Simulation summary

Formula  Symmetry  Case  Functional  Remark  Result  measured
3C-SiC  F-43m  +1% biaxial strain in the (111) plane  GW (G0W0 from LDA)  -  calculated smallest direct gap 5.575 eV  unstrained SiC (3C, F-43m): smallest direct gap 6.0 eV (298 K)
Cd3Se2Te  Imm2  -  PBE  -  calculated band-gap energy 0.40 eV  -
orthorhombic VWN₂  Pmm2, #25  pressure: 2.5 GPa  PBE  -  calculated band-gap energy 0.00 eV  -
tetragonal LuNaSSe  I4₁md, #109  uniaxially strained by +1.5% along [110]  PBE+D3  -  volume per atom 22.4 Å³ per atom  -
cubic SrSnO₃  Pm-3m, #221  fixed SrTiO₃ cell  PBE  -  lowest optical phonon frequency at Γ (imaginary shown as negative) 125.8 1/cm; average high-frequency dielectric constant 3.953; direction-averaged n(0) 1.988; linear birefringence (e-ray index minus o-ray index) 0.000  -
cubic Tl₄SnS₄  P-43m, #215  -  PBEsol  doubtful  average high-frequency dielectric constant 10.68; direction-averaged n(0) 3.268  -
rhombohedral Zr₂PO  R-3m, #166  pressure: 7.5 GPa  SevenNet-l3i5 (machine-learned potential)  -  volume per atom 14.6 Å³ per atom  -
orthorhombic Li₂Ag₂Sn₂Sb₃As  Fmm2, #42  -0.8% (100) biaxial strain  PBE  -  unit cell dimension a 9.329 angstrom; b-axis lattice constant 9.343 angstrom; c-axis length 12.38 angstrom; density ρ 5.584 g/cm³; mean distance to the closest neighbouring atom 2.713 angstrom; minimum first-shell distance around Li 2.743 angstrom  -